Computed values

When PtRhSn₂ [Pmc2₁] is calculated with DFT-r2SCAN, the plasma frequency is 4.08 eV, the rms Fermi velocity is 7.19 ×10⁵ m/s, the resistivity times mean free path is 22.5 ×10⁻¹⁶ Ω m², the lowest plasma frequency is 3.13 eV, the highest plasma frequency is 5.18 eV and the resistivity times mean free path along best axis is 15.0 ×10⁻¹⁶ Ω m².

When MnSe₅ [P2/m] is calculated with r2SCAN+rVV10 shifted to the HSE06 gap, the refractive index at long wavelengths is 5.03, the electronic permittivity is 25.3, the refractive index at 589 nm is 5.00, the birefringence at long wavelengths is 1.180, the birefringence at 589 nm is 0.442 and the onset of direct absorption at 1 per μm is 0.81 eV.

We ran DFT-r2SCAN on AuCo₂Sc₆ [Immm] and found that its states at Fermi level with spin-orbit coupling is 0.83 per eV per atom.

When the Mössbauer hyperfine parameters of 193Ir in half-Heusler BiHfIr is calculated with DFT-r2SCAN, the isomer shift against Ir metal (Ir) is 0.37 mm/s and the quadrupole splitting (Ir) is 0.00 mm/s.